DFT results

We ran HSE06-D3(BJ)//r²SCAN+rVV10 on the etch step H(g) → H (on the site's own Si), with the surface's Si-Si (the named bond) parted (the first reaction of H• near the Si-Si back bond of (*Si)(*SiH)SiH2; once the site has reacted with 1 H2) on Si(110) surface with each topmost Si atom bonded to one H atom (1.25 nm² slab model) (remark: not checked against measurements) and found that its energy of the product state with respect to the non-interacting reactants is -1.37 eV.

When interstitial O2 in low-density a-InGaZnO4 (5.53 g/cm³) (site bordering a void, geometry at charge 0: spin-triplet O2, both O atoms without metal bonds) is calculated with HISS (remark: a learned potential made the glass; not checked against measurements, and a related check on crystals missed; one site in one model; includes a lasting rearrangement of the glass), the defect correlation energy U_eff is 0.96 eV.

When the initial uptake of trichloro(cyclopentadienyl)hafnium after the inhibitor bis(dimethylamino)dimethylsilane (100 Pa; a full layer wherever it stays) on bare W(110) versus amorphous Si3N4 with surface densities of 4.3 nm⁻² NH2 and 4.3 nm⁻² NH (precursor partial pressure 10 Pa) is calculated with transition-state theory on r²SCAN+rVV10 (no better than guessing on published processes) (remark: this method missed its lab check on sticking probabilities; first steps on ideal surfaces, not a film's selectivity; one patch of a glass that a learned potential made; the slab has a lower form; this approach missed its lab check on selectivity; uptake on W(110) may be too high), the base-10 logarithm of the uptake rate on W(110) relative to Si3N4 at 250 °C is -12.4 and the base-10 logarithm of the uptake rate on W(110) relative to Si3N4 at 350 °C is -10.1.

We ran r2SCAN on an interstitial iridium atom (Ir_i) in GaN (gallium nitride) (in the q = +1 charge state) and found that its mean QTAIM charge q(N) of 2 atoms 3.0 Å from the centre of the defect is -1.60 e, its mean QTAIM charge q(N) of 3 atoms 3.4 Å from the centre of the defect is -1.60 e, its Ga Bader charge (one atom, 3.4 Å from the defect center) is 1.62 e and its mean QTAIM charge q(N) of 2 atoms 3.6 Å from the centre of the defect is -1.58 e.

When the gas-phase reaction Te(NEt2)2 + NH3 → Te(NH2)(NEt2) + HNEt2 is calculated with transition-state theory on CCSD(T)//PBE0-D3(BJ) (remark: not checked against measurements; the barrier from the reactants' complex may be much higher), the log10 of the rate per molecule in s⁻¹ at a co-reactant partial pressure of 100 Pa and 200 °C is -6.5, the log10 of the rate per molecule in s⁻¹ at a co-reactant partial pressure of 100 Pa and 300 °C is -5.0 and the log10 of the rate per molecule in s⁻¹ at a co-reactant partial pressure of 100 Pa and 400 °C is -3.9.

When the reaction MoO2I2(g) + 3/8 (CH3)2NNH2(g) → Mo(s) + 3/4 CO2(g) + 3/8 N2(g) + 1/2 H2O(g) + 2 HI(g) is calculated with ωB97M(2) with measured sublimation enthalpies (remark: the same calculation in ωB97M-V missed its lab check), the ΔH_298K for the reaction is 0.40 eV.

We ran PBEsol ΔSCF on r²SCAN+rVV10 geometries on an N atom (in C9H17N2Zr; bonded to 2 C and Zr, and to Ir of the surface; one of 2 alike) of reacted ZrCp(NMe2)3 (split into C9H17N2Zr (on Ir) and C2H6N (on Ir)) on clean Ir(111) (surface concentration Γ = 0.98 nm⁻²) (remark: not checked against measurements; other products may be lower) and found that its N 1s BE shift (adsorbate-free surface WF added, ref. N bonded to 2 C and Zr in ZrCp(NMe2)3 gas) is 1.34 eV.

We ran rev-vdW-DF2 on solid-state Ir4F20 (hypothetical molecular crystal isostructural with its rhodium counterpart, space group P21/c, 2 formula units per primitive cell) and found that its Ir-F bond length (avg.) is 1.930 Å, its closest intermolecular F···F contact is 2.85 Å and its closest intermolecular Ir···F contact is 3.55 Å.

When Si DB with N_2O backbonding near the Si2N2O/Si(001) interface (3.5 Å into the amorphous Si2N2O from interface 1, total charge 0, reaction: Si• + HCl → Si-Cl + H) is calculated with RPBE (remark: one path at one site in one model; an end point may not be fully relaxed; more than one step, with one saddle converged; the path dips below its start; not checked against measurements), the barrier for the forward reaction is 0.40 eV.

We ran r²SCAN+rVV10 on wurtzite ZnO with S on 2.08% of the anion sites (stress-free, Zn48O47S cell) (remark: not checked against measurements) and found that its piezoelectrically stiffened longitudinal sound velocity along the c axis is 6.48 km s⁻¹.

When an O vacancy holding one H in amorphous In-Ga-Zn oxide (In:Ga:Zn = 2:3:1) (charge -1, with H bonded to Ga at 1.76 Å, Zn at 1.84 Å, Ga at 1.92 Å, and 2.36 Å from the nearest O) is calculated with r2SCAN (remark: a learned potential made the glass; this method's wavenumbers just missed their lab check), the highest harmonic wavenumber of H is 1370 cm^-1 and the H Bader charge is -0.53 e.

We ran scalar-relativistic Hartree-Fock on a two-atom system of uncharged He and Fe in free space (lowest potential curve found, separated-atom asymptote set to zero) (remark: not checked against measurements) and found that its interatomic potential energy U(r) at r = 0.6 Å is 72.66 eV, its interatomic potential energy U(r) at r = 0.7 Å is 45.45 eV, its interatomic potential energy U(r) at r = 0.8 Å is 29.32 eV, its interatomic potential energy U(r) at r = 0.9 Å is 19.27 eV, its interatomic potential energy U(r) at r = 1 Å is 13.00 eV and its interatomic potential energy U(r) at r = 1.1 Å is 9.050 eV.

When a single Mo adatom on Cu(111) with both in-plane lattice constants reduced by 1.5% is calculated with PBEsol (remark: not checked against measurements), the adatom migration barrier for hopping in the most favourable direction is 0.019 eV.

When C on N's site in β-Si3N4 (P63/m) (charge -1, on the N site with 3 Si at 1.73 to 1.74 Å, atom: N with 3 Si at 1.71 to 1.75 Å, 2.8 Å from the defect) is calculated with r2SCAN, the net Bader charge on N in the ground state is -2.32 e and the N Bader charge variation ΔQ with respect to the perfect lattice is -0.01 e.

We ran r²SCAN+rVV10 on a free-standing (111) slab of polar orthorhombic (Pca21) Hf0.5Zr0.5O2 with 5 cation layers (P ∥ c, alt. Hf/Zr planes, O swapped for 2 F on both sides, 4× per side per 45 Å²) (remark: not checked against measurements) and found that its mean bond length of F bound to 1 cation (at the polarization's positive face) is 1.89 Å, its mean Bader charge of F bound to 1 cation (at the polarization's positive face) is -0.65 e, its average bond length d_avg of F coordinated to 2 metal atoms at the surface with positive polarization charge is 2.16 Å, its average q_Bader of F bound to 2 cations (P+ face) is -0.74 e, its average bond length d_avg of F coordinated to 3 metal atoms at the surface with positive polarization charge is 2.22 Å and its average q_Bader of F bound to 3 cations (P+ face) is -0.77 e.

When Cl substituting for Sc at the Σ11 (113)[1-10] symmetric tilt grain boundary in L12 Al3Sc (solute concentration per unit boundary area: 1.81 nm⁻²) is calculated with PBEsol + Landauer transport (remark: the same calculation in r2SCAN missed its lab check on pure metals' clean boundaries; may not be converged), the segregation-induced change in GB specific resistance is 0.090 fΩ m², the specific resistance is 1.80 fΩ m², the mean reflection coefficient for electrons is 50.9 % and the Landauer conductance per unit area is 0.2825 ×10¹⁵ S/m².

When Rh(acac)(CO)2 adsorbed on Al/Rh-terminated RhAl(110) (acac: acetylacetonate) is calculated with rev-vdW-DF2 (remark: this method missed its lab check), the ΔE_ads (negative for stable adsorption) is -2.77 eV and the formation energy w.r.t. Rh(s) + CH4(g) + H2O(g) + H2(g) is 6.96 eV.

We ran scalar-relativistic r²SCAN on a two-atom system of uncharged Cs and Bi in free space (lowest-energy state found, separate α and β spatial orbitals) and found that its total spin squared ⟨S²⟩ at an interatomic distance of 2.6 Å is 0.00, its total spin squared ⟨S²⟩ at an interatomic distance of 2.8 Å is 2.01 and its total spin squared ⟨S²⟩ at an interatomic distance of 3 Å is 2.01.

When an N atom (bonded to 2 C, and to Si of the surface) of intact adsorbed pyridine on amorphous SiO2 surface at a coverage of 4.1 F atoms per nm² (surface concentration Γ = 0.69 nm⁻²) is calculated with HSE06 ΔSCF on r²SCAN+rVV10 geometries (remark: its lab check passed, but had no case like this; one small patch, and a learned potential made the glass; the surface is metastable, as it has a lower form), the N 1s XPS peak position on a binding-energy scale zeroed at the adsorbate-free surface's vacuum level and calibrated with one measured line is 406.27 eV.

We ran rev-vdW-DF2 on atomic H adsorbed on Ru(0001) precovered with 1.9 PhEt per nm² (1.59 nm² cell, PhEt: ethylbenzene) (remark: this method missed its lab check on clean surfaces; the clean surface's cell may differ in width) and found that its ΔE_ads relative to the clean surface (positive = weaker adsorption) is 0.08 eV.

We ran LAK on r²SCAN geometries on an O atom (bonded to 4 Zn; 2.93 Å from the defect) at an O vacancy holding one H (charge -1; as H on metal; the missing O was bonded to 1 In and 2 Zn; nearest metals Zn at 1.9 Å, Zn at 1.9 Å, In at 2.5 Å, Zn at 3.0 Å and Ga at 3.1 Å) in In-Ga-Zn oxide (amorphous, 1:1:4 metal atomic ratio) (remark: such values missed their lab check; a learned potential made the glass; metals trap two of the electrons, and in HSE06 such forms are almost never as stable as charge +1; includes a lasting rearrangement of the glass) and found that its ¹⁷O quadrupolar coupling constant C_Q is -1.68 MHz.

We ran r²SCAN+rVV10//rev-vdW-DF2 on Al(EtCp)Cl adsorbed on Al/Co-terminated CoAl(110) (remark: the same calculation in rev-vdW-DF2 missed its lab check; the slab's lower magnetic state isn't used) and found that its formation energy w.r.t. Al(s) + CH4(g) + HCl(g) + H2(g) is 3.32 eV.

We ran rev-vdW-DF2 on IrP2 (iridium diphosphide) (P2_1/c) and found that its phonon cutoff frequency ν_max, excluding LO–TO splitting is 508 cm^-1, its E_ZPE is 0.055 eV per atom and its S_vib at 298 K per mole of formula units is 63.0 J/(mol K).

When NaCl-type AlN with calcium substituting for 8.33% of the cations and oxygen for 8.33% of the anions (fully relaxed, single Al44Ca4N44O4 SQS) is calculated with PBEsol (remark: not checked against measurements), the cell length a is 4.118 Å.

We ran binary-encounter-Bethe (BEB) theory on Hartree-Fock orbitals with an ωB97M-V threshold on gaseous Si(vinyl)F2 (name: difluoro(vinyl)silicon) (remark: not checked against measurements) and found that its electron-impact ionisation rate coefficient for Maxwellian electrons at kT = 2 eV is 2.3e-16 m³/s, its electron-impact ionisation rate coefficient for Maxwellian electrons at kT = 3 eV is 1.6e-15 m³/s, its electron-impact ionisation rate coefficient for Maxwellian electrons at kT = 5 eV is 9.9e-15 m³/s and its electron-impact ionisation rate coefficient for Maxwellian electrons at kT = 10 eV is 5.3e-14 m³/s.

When N/Ti-terminated TiN(100) with adsorbed Ti(NH2)F3 is calculated with r²SCAN+rVV10//rev-vdW-DF2 (remark: the same calculation in rev-vdW-DF2 missed its lab check), the formation energy w.r.t. Ti(s) + HF(g) + NH3(g) + H2(g) is -8.80 eV.

When the aqueous-phase peroxyacetic acid oxidation of the Ge-H bond in a GeH(SiH3)(OH)-H cluster representing SiGe (etchant conc. 1 M, single-step oxidation, 3 added explicit H₂O) is calculated with ωB97M-V/SMD//B3LYP-D4 (remark: this method missed its lab check; B3LYP-D4 and ωB97M-V disagree, so the saddle may be misplaced; probably too high, as this functional overestimates saddles with a long O-O bond; ωB97M-V's barriers for Ge and SiGe are far above those from measured etch rates), the electronic part (gas phase) of the Gibbs activation barrier at 25 °C is 71.0 kJ/mol, the contribution of implicit solvation to the free energy of activation at 25 °C is 8.6 kJ/mol, the zero-point correction to the Gibbs free energy barrier at 25 °C is -3.3 kJ/mol, the thermal correction to ΔH‡ at 25 °C (ZPE not included) is 1.8 kJ/mol and the entropy term (-TΔS) of the free energy barrier at 25 °C is 46.0 kJ/mol.

When a sulfur substitutional on oxygen (S_O) in m-hafnium oxide (on O bonded to 3 Hf at 2.08 Å on average, magnetization 0 μB per cell at charge +6 and 1 μB per cell at charge +5, not the lowest-energy form at charge +6) is calculated with HSE06 (remark: it has rearranged away from the named sites; the same atoms are lower as another defect; one charge is never the lowest (negative U); an unsure charge correction; one vibration describes it poorly; the host also self-traps holes; such barriers missed their lab check, and real ones can be far lower), the classical hole-capture energy barrier from the crossing of the configuration-coordinate curves, initial charge +5 is 0.38 eV and the Eb (Marcus), hole capture, q = +5 is 0.20 eV.

When the reaction Si-O + H2O → Si-OH + H-O of one molecule with one Si-O bond in organosilicate glass (SiCOH) with CH2 as a quarter of its bridges (modelled as Si32C16O48H32) (at one 1.63 Å bond picked for a low transition state, with the attacked Si bonded to 3 O and 1 C, and the leaving O to 2 Si at an angle of 138° to the bond) is calculated with PBE0-D3(BJ) on r²SCAN+rVV10 geometries (remark: not checked against measurements; the glass is a bond-switching model), the pre-reactive complex energy relative to the separated reactants (free molecule and empty glass) is -0.49 eV.

We ran harmonic transition-state theory on rev-vdW-DF2 on I abstraction from CuI* by Al(N(CH3)2)3* to produce Cu* and Al(N(CH3)2)3I* on the Al-terminated θ-CuAl2(001) slab (remark: this method missed its lab check on barriers; the surface itself rearranges; the saddle is only one stage's, and another may be higher; DFT didn't follow the whole path) and found that its log10 of the reverse reaction rate per site in s⁻¹ at unit coverages and 300 °C is 3.4.

When the protolytic elimination of HF from WOF4 + HI to form WOF3I in the gas phase is calculated with transition-state theory with Eckart tunneling on PW6B95-D3(BJ)//ωB97X-D3(BJ) (remark: the same calculation in ωB97M-V missed its lab check on rates), the common logarithm of the high-pressure limiting rate coefficient in cm³ molecule⁻¹ s⁻¹ at 100 °C is -21.9, the common logarithm of the high-pressure limiting rate coefficient in cm³ molecule⁻¹ s⁻¹ at 200 °C is -20.0, the common logarithm of the high-pressure limiting rate coefficient in cm³ molecule⁻¹ s⁻¹ at 300 °C is -18.8 and the common logarithm of the high-pressure limiting rate coefficient in cm³ molecule⁻¹ s⁻¹ at 400 °C is -17.9.

We ran transition-state theory on optB88-vdW//r²SCAN+rVV10 on H2 adsorbed on a full inhibitor layer of acetic acid (bound by AcOH + OH* → C2H3O2* + H2O; 5.4 per nm²) on a-Al2O3 (7.2 OH/nm²) (slab cell with a surface area of 1.11 nm²) (remark: r2SCAN+rVV10 missed its lab check on layers' densities and losses; one patch of a glass that a learned potential made; the reference surface relaxed to a lower form; the slab has a lower form) and found that its 150 °C rate constant for desorption as the intact molecule, as log10(k/s⁻¹) is 12.6, its 250 °C rate constant for desorption as the intact molecule, as log10(k/s⁻¹) is 12.7, its 350 °C rate constant for desorption as the intact molecule, as log10(k/s⁻¹) is 12.8 and its 450 °C rate constant for desorption as the intact molecule, as log10(k/s⁻¹) is 12.8.